Crystal & Space group & Case & Functional & Result & experiment \\
\hline
β-HgS & - & constrained to the CdS lattice & DFT (LDA) & polycrystalline longitudinal elastic wave velocity vl 3.459 km/s; polycrystalline shear wave velocity 1.302 km/s; ΘD (elastic) 152.3 K & unstrained HgS (cinnabar, P3121): longitudinal speed of sound = 2.4 km/s, transverse speed of sound = 1.27 km/s; unstrained HgS (phase not stated): Debye temperature = 152 K (calorimetric, extrapolated to 0 K) \\
ordered AlP0.5As0.5 & P3m1 & - & DFT-PBEsol & static dielectric constant ε0 11 & - \\
Mo & Im-3m & - & DFT-PBEsol & C44 109.5 GPa & C44 = 110 GPa (bcc, single crystal, 298 K) \\
La2Ta2O9 & C2/m & - & vdW-DF2 & volume 16 Å^3/atom & - \\
Sn2PtS5Se & Cm & +2% biaxial strain parallel to (100) & r²SCAN+rVV10 & computed smallest direct gap 1.280 eV & - \\
La3Al & Pm-3m & - & DFT-PBEsol & N(E) within ~0.2 eV of EF 1.361 states/eV per atom; mean magnitude of the group velocity on the Fermi surface 3.166 10⁵ m/s & - \\
ScSb & Fm-3m & constrained to the ScBi lattice & LDA+SOC & N(E) within ~0.2 eV of EF 0.196 states/eV per atom; mean magnitude of the group velocity on the Fermi surface 5.861 10⁵ m/s & - \\
Ag2CuSn & P3m1 & - & PET-OMat-S (machine-learned potential) & bulk modulus B 76 GPa & - \\
rocksalt SnAs & - & - & PET-OMat-S (machine-learned potential) & volume 24 Å^3/atom & - \\
In4Ga3AlN8 & Pm & under biaxial strain of +2% in the (001) plane, other dimensions fixed & DFT-PBE & hole eff. mass (directional harmonic avg.) 0.181 m_0; energy difference ΔE with respect to the unstrained lattice 10.22 meV per atom; mean biaxial stress (tension positive) 5.947 GPa & - \\
ordered Al0.5In0.5N & P-6m2 & - & PBE+D3(BJ) & crystallographic density Dx 4.054 g/cm^3; mean nearest-neighbour distance 1.953 Å; a 3.382 Å; c lattice constant 7.020 Å; mean In-site bond distance (CN = 3) 1.953 Å & - \\
Ti2NbN3 & I4/mmm & +1.5% biaxial strain parallel to (001) & DFT-r2SCAN & a 3.093 Å; c lattice constant 12.80 Å; crystallographic density Dx 6.253 g/cm^3; mean nearest-neighbour distance 2.104 Å; minimum first-shell coordination distance d_min of Nb 2.171 Å; longest Nb–X distance (X = first-shell neighbor) 2.187 Å & - \\
HS & Fm-3m & - & rev-vdW-DF2 & volume 10 Å^3/atom & - \\
W5Ge3 & P63/mcm & under biaxial strain of +1% in the (10-10) plane, other dimensions fixed & DFT-PBEsol & mean nearest-neighbour distance 2.564 Å; minimum first-shell coordination distance d_min of W 2.548 Å; longest W–X distance (X = first-shell neighbor) 3.251 Å & - \\
VGe2Bi & R3m & - & DFT-PBEsol & magnetic moment per atom 0.4 Bohr magnetons per atom & - \\
Ga3PO7 & R3m & - & DFT-PBEsol & lowest zone-center optical phonon frequency (negative if imaginary) 63.81 cm-1 & - \\